Simulation summary

| Crystal | Space group | Method | Remark | Energy relative to the ordered R-3m structure [meV/atom] |
|---|---|---|---|---|
| cubic MgAl | Fd-3m | PBEsol | doubtful | -0.438 |
| cubic CoNi | Fd-3m | LDA | doubtful: it includes the strain energy of another functional's geometry | -0.693 |
| orthorhombic ordered Hf0.5Zr0.5C | Imma | PBE | doubtful: it includes the strain energy of another functional's geometry | 0.471 |